Computed values

We ran r2SCAN on FrAt [Pm-3m, no. 221] and found that its harmonic mean of the directional hole effective masses is 0.925 m0.
When a neutral C antisite on the N site (site 2 of 3) in HfNb5C3N3 [P3m1, no. 156] (48-atom cell, from the pure elements) is calculated with LAK (remark: doubtful: it includes the strain energy of another functional's geometry), the formation energy E_f is 1.41 eV.
When a neutral S vacancy defect (next to 3 Cr and 1 Zn) in MnZnCr4S8 [F-43m, no. 216] (28-atom cell) is calculated with r2SCAN, the avg. 1NN radial relaxation around the defect (+ outward, − inward) is -0.032 Å and the largest host-atom relaxation distance is 0.230 Å.
When the (101) surface of Cu2PS4 [I-42m] (13.8 Å film) is calculated with PBEsol, the near-Fermi-level density of states (DOS, window half-width ≈ 0.2 eV) is 0.869 states/eV per atom.
We ran r2SCAN on a (11-20)-oriented surface of Ba2ZnAl [R3m, no. 160] (8.9 Å film) and found that its E_vac − EF is 2.59 eV.
When a (100)-oriented surface of MgYAl4 [Immm, no. 71] (8.9 Å film) is calculated with MS-B86bl, the E_vac − EF is 3.97 eV.
We ran PBEsol on a (010)-oriented surface of NaNiO2 [P21/c, no. 14] (9.0 Å film) and found that its electron affinity (EA) is 3.68 eV.
When Pd substituting for Si in orthorhombic SiSe2 [Ibam] (1 in 16) is calculated with GW (G0W0 from r2SCAN) (remark: doubtful), the computed maximum gap around the Fermi energy is 1.852 eV. Experiment gives undoped SiSe2 (phase not stated) a band gap of 2.4 eV.
When a (010)-oriented surface of CsAuSe3 [C2/c, no. 15] (13.1 Å film) is calculated with HISS, the computed energy band gap is 2.68 eV.
We ran r2SCAN on Bi substituting for Ti in Ba3ScTi2O9 [P-3m1] (1 in 4) and found that its substitution energy E_sub is 6.04 eV.
We ran HSE06 on a neutral Si-on-Pt antisite (site 2 of 3) in Y2Pt4Ge3Si [P-4m2] (30-atom cell, from the pure elements) (remark: doubtful: it includes the strain energy of another functional's geometry) and found that its formation energy E_f is 1.21 eV.
We ran MGGAC on a neutral Hg vacancy in Cd2HgZnS4 [I-4] (32-atom cell) (remark: doubtful: the moment doesn't fit the electron count, so bands are partly filled on this k-mesh) and found that its net spin magnetization integrated over the cell is 1.396 Bohr magnetons and its maximum local spin moment is 0.192 Bohr magnetons.
When WPt3Cu2 [P4/mmm, no. 123] is calculated with EAM (force field) (remark: doubtful: it relaxed to a cell whose proportions differ from the given one's by over 8%), the lowest ω_opt(Γ) (< 0 if imaginary) is 56.41 cm⁻¹.
When a neutral Mn vacancy defect in CsMnF4 [P4/n, no. 85] (24-atom cell) is calculated with r2SCAN, the net spin magnetization integrated over the cell is 11 Bohr magnetons and the maximum local spin moment is 3.333 Bohr magnetons.
We ran PBEsol on a (010)-oriented surface of Li3NbO4 [Pmn21, no. 31] (11.2 Å film) and found that its ionization energy is 6.37 eV.
When a (100)-oriented surface of Sc2PdSi2 [P4/mbm, no. 127] (9.5 Å film) is calculated with TM (remark: doubtful: it includes the strain energy of another functional's geometry), the γ_surf is 1.96 J/m2.
When a (100)-oriented surface of K2PdS2 [Pbam, no. 55] (6.8 Å film) is calculated with PET-OMAD-S (machine-learned potential), the γ_surf is 0.24 J/m2.
When the (001) surface of LaCrS3 [Pnma] (13.0 Å film) is calculated with r2SCAN+rVV10, the maximum local spin moment is 2.925 Bohr magnetons.
We ran HSE06 on Ag3CuIn3 [P63/mmc, no. 194] (remark: doubtful) and found that its near-Fermi-level density of states (DOS, window half-width ≈ 0.4 eV) is 0.281 states/eV per atom.
We ran HSEsol on the (11-20) surface of LaRhGe [P63/mmc] (4.2 Å film) and found that its E_vac − EF is 3.84 eV.
We ran LDA on a neutral F vacancy in RbK2H2F [I4/mmm] (30-atom cell) and found that its net spin magnetization integrated over the cell is 1 Bohr magnetons and its maximum local spin moment is 0.127 Bohr magnetons.
We ran PBEsol on a (11-20)-oriented surface of ScHf2Zr4 [R-3m, no. 166] (7.9 Å film) and found that its E_vac − EF is 3.22 eV.
When Cu substituting for Rh in FeIr9Rh2 [P4/mmm] (1 in 8) is calculated with PBEsol, the near-Fermi-level density of states (DOS, window half-width ≈ 0.4 eV) is 1.105 states/eV per atom, the spin polarization ratio near the Fermi energy is 6.97 % and the maximum local spin moment is 2.118 Bohr magnetons.
When Ni6Cu3Sn2Sb [P-3m1] is calculated with PET-OMat-S (machine-learned potential) (remark: without LO-TO splitting), the highest-frequency Γ mode without LO–TO splitting is 218 cm⁻¹.
We ran HSE06 on an O-on-N substitution (next to 2 Ti and 4 Zr) in ordered Zr0.75Ti0.25N [C2/m, no. 12] (25% O) and found that its near-Fermi-level density of states (DOS, window half-width ≈ 0.4 eV) is 0.310 states/eV per atom.
We ran PBEsol on a (100)-oriented surface of Ga2SbS4 [I4/m, no. 87] (3.6 Å film) and found that its near-Fermi-level density of states (DOS, window half-width ≈ 0.2 eV) is 0.600 states/eV per atom.
We ran r2SCAN+SOC on a neutral Au antisite on the Sn site (next to 4 Au and 8 Pd) in Pd7Au6Sn3 [P4/mmm, no. 123] (32-atom cell) and found that its near-Fermi-level density of states (DOS, window half-width ≈ 0.4 eV) is 0.320 states/eV per atom.
We ran LDA on a Mg-on-Co substitution in Co2AlSi2 [P-3m1, no. 164] (1 in 12) (remark: doubtful: it includes the strain energy of another functional's geometry) and found that its substitution energy E_sub is 3.30 eV.
We ran LDA on YSc8 [I4/mmm, no. 139] (remark: doubtful: it includes the strain energy of another functional's geometry) and found that its ΔEf is 0.10 eV/atom.
When a (110)-oriented surface of ordered Mg0.5Hg0.5S [Pmc21, no. 26] (10.6 Å film) is calculated with HSEsol, the ionization energy is 6.69 eV.
We ran PBEsol on InSn2Te4 [I-42d, no. 122] and found that its volume per atom is 33.2 A^3/atom.
We ran HSE06 on a neutral As antisite on the Ga site (site 1 of 4) in Ga2AlN2As [Pm, no. 6] (24-atom cell, from the pure elements) (remark: doubtful: it includes the strain energy of another functional's geometry) and found that its formation energy E_f is 2.79 eV.